First-principles data

At the RPBE level, a 4-atom Ir cluster on TiN(111), with a full layer of NH in the places of the next N (lowest form found, unreacted with the surface) (remark: the same calculation in r2SCAN+rVV10 missed its lab check; a much lower form counts as reacted only by a slightly stretched bond; rests on an intact structure that is metastable against reacting with the surface; an idealized termination) shows a detachment energy of one atom to an isolated adatom of 2.05 eV. At the GGA-PBEsol level, a 4-atom Nb cluster on the β-Si3N4(10-10) surface with NH2 and NH groups at 4.5 and 4.5 per nm², respectively (most stable cluster geometry obtained, surface reaction not included) (remark: the same calculation in r2SCAN+rVV10 missed its lab check; may include a change of the surface itself; rests on an intact structure that is metastable against reacting with the surface) shows a detachment energy of one atom to an isolated adatom of 3.48 eV.